Cr2TaNbC4 (R-3m) by SevenNet-0 (machine-learned potential) -> bulk modulus B 239 GPa
MgCd2HgTe4 (R3m), (11-20) surface, 11.5 Å film by HISS (remark: doubtful: it includes the strain energy of another functional's geometry) -> surface energy σ 0.28 J m-2
Ba2 Ga1 Pt1 (R3m), (11-20) surface plane, 4.5 Å film by PBEsol -> N(E) within ~0.2 eV of EF 0.697 states/eV per atom
ordered Hf0.5Ti0.5NbO4 (Imm2) by SCAN+rVV10 (remark: doubtful: it includes the strain energy of another functional's geometry) -> formation energy from the elements -3.23 eV atom⁻¹
CsCl-type CoSi (Pm-3m), lead atom occupying a cobalt lattice site (Pb_{Co}), 1 in 16 by PBEsol -> ⟨d⟩ from the doped site to its 8 NNs 2.753 Å, per-atom volume change ΔV/V0 10.90 %
RhCo3 (R-3m) by WC (remark: doubtful: it includes the strain energy of another functional's geometry) -> formation energy from the elements 0.09 eV atom⁻¹
ordered Sn0.25Si0.25Ge0.5C (I212121) by PBEsol -> formation energy from the elements 0.34 eV atom⁻¹
Ag1 In1 La1 Mg1 (F-43m), (110) surface plane, 10.3 Å film by HSE03+SOC (remark: doubtful) -> N(E) within ~0.2 eV of EF 0.537 states/eV per atom
Br1 Cs1 F6 (R-3m), (11-20) surface plane, 5.8 Å film by HSE06 -> theoretical band gap 5.20 eV
ordered In0.6Ga0.4Te (C2/m), zinc atom occupying a gallium lattice site (Zn_{Ga}), 1 in 6 by PBEsol -> lattice constant a 7.352 Å, b-axis lattice constant 4.248 Å, c-axis lattice parameter 17.54 Å, ⟨d⟩ from the doped site to its 6 NNs 2.887 Å, per-atom volume change ΔV/V0 -0.564 %
Y8CSe3S4 (R-3m), Lu substituting for Y (next to 3 S and 3 Se), 1 in 16 by PBEsol -> N(E) within ~0.4 eV of EF 0.338 states/eV per atom
Ag1 Hg1 Li1 S3 Sn1 Te1 (P1) by PBEsol -> bulk modulus B 42 GPa